| Crystal | Space group | Theory | Electron MFP at 300 K from r²SCAN [nm] |
|---|---|---|---|
| TlY5Te4 | No. 87 | phonons alone in r2SCAN, at 300 K | 6.8 |
| Sn2Se3 | P-3m1 | phonons alone in r2SCAN, at 300 K | 3.8 |
| CsCl-type ScRh | - | phonons alone in r2SCAN, at 300 K | 51.0 |
| Tb5As4S | No. 87 | phonons alone in r2SCAN, at 300 K | 16.3 |
| Ti5VC6 | No. 12 | phonons alone in r2SCAN, at 300 K | 7.6 |
| La4Pt3 | No. 167 | phonons alone in r2SCAN, at 300 K | 2.0 |
| Pd8Au2Al | No. 12 | phonons alone in r2SCAN, at 300 K | 12.6 |
| CaCu2Al3 | No. 191 | phonons alone in r2SCAN, at 300 K | 17.9 |
| MgNiP | Pnma | phonons alone in r2SCAN, at 300 K | 5.7 |
| NiRhSn4 | P4/mmm | phonons alone in r2SCAN, at 300 K | 11.9 |
| Ti2NCl2 | P-3m1 | phonons alone in r2SCAN, at 300 K | 6.2 |
| Ca4Cu | No. 12 | phonons alone in r2SCAN, at 300 K | 10.8 |
| Mg3Au2Hg | P4/mmm | phonons alone in r2SCAN, at 300 K | 13.5 |
| Zr5N2 | No. 15 | phonons alone in r2SCAN, at 300 K | 3.1 |
| Dy2Pd2In | P4/mbm | phonons alone in r2SCAN, at 300 K | 6.2 |
| NdMg5Sb4 | No. 164 | phonons alone in r2SCAN, at 300 K | 7.2 |
| Ca3MgH2 | No. 63 | phonons alone in r2SCAN, at 300 K | 9.3 |
| Sm2PdP2 | No. 194 | phonons alone in r2SCAN, at 300 K | 6.0 |
| Na3Hg4Tl2 | No. 66 | phonons alone in r2SCAN, at 300 K | 8.0 |
| MgCu2-type ScAl2 | - | phonons alone in r2SCAN, at 300 K | 9.5 |
| FeAl3Si2 | No. 108 | phonons alone in r2SCAN, at 300 K | 6.1 |
| Sn4As3 | R-3m | phonons alone in r2SCAN, at 300 K | 8.6 |
| YThN2 | No. 123 | phonons alone in r2SCAN, at 300 K | 10.8 |
| HfZr4O | C2/c | phonons alone in r2SCAN, at 300 K | 3.4 |